Computed values

With DFT (r2SCAN), we obtain for Zr$_{4}$GaSi [I422, no. 97] (at p = 6 GPa) a computed electronic band gap of 0.00 eV.
Calculations on Ir$_{8}$Ge [I4/mmm, no. 139] (+1% isotropic strain within the (110) plane) with MGGAC yield a density of states within about 0.2 eV of the Fermi energy of 1.179 states/eV per atom.
Calculations on cubic KPbTa2O6 [Fm-3m] (ε_[110] = -1%, uniaxial) with SevenNet-0 (machine-learned potential) yield an atomic volume of 13.3 Å³/atom.
Calculations on HfTi$_{2}$PdNi$_{3}$P$_{4}$ [Pm, no. 6] (at p = 2 GPa) with DFT-PBEsol yield an atomic volume of 13.7 Å³/atom.